First-principles data

| Compound | Symmetry | Theory | Remark | Relative change in magnetic moment per unit volumetric strain, (dM/M)/(dV/V) | Inverse volume compressibility [GPa] |
|---|---|---|---|---|---|
| Ca₃V₂Si₃O₁₂ | P-1 | r²SCAN+U | - | 0.11 | 156 |
| MgMnGa | P2₁/m | r2SCAN meta-GGA | - | 0.59 | 52.3 |
| PrFe₂Si₂ | I4/mmm | r2SCAN meta-GGA | 4f moments left out | 0.65 | 118 |
| RuTaO₄ | I4₁md | r2SCAN meta-GGA | - | 0.11 | 253 |
| CaCr2Al20 | Fd-3m | r2SCAN meta-GGA | - | 3.40 | 88.3 |
| Sc2Ti3Ga4 | P21/c | r2SCAN meta-GGA | - | 1.01 | 103 |
| SrIr₃Zn₂ | P6/mmm | r2SCAN meta-GGA | - | 2.01 | 159 |
| MnZn₈ | I4/mmm | r2SCAN meta-GGA | - | 0.70 | 90.6 |